With WC, we obtain for MnFeCo2 (P4mm) (+1% uniaxial strain along [100]) (remark: doubtful) a near-Fermi-level density of states (DOS, window half-width ≈ 0.2 eV) of 1.363 states/eV per atom, a mean magnitude of the group velocity on the Fermi surface of 2.616 10⁵ m/s, a spin polarisation of the electronic states near the Fermi level of -17.61 %, a maximum spin magnetic moment on a single atom of 1.886 μ_B, a strain energy E$_s$ of 0.839 meV atom⁻¹ and a uniaxial stress (tension positive) of 3.165 GPa.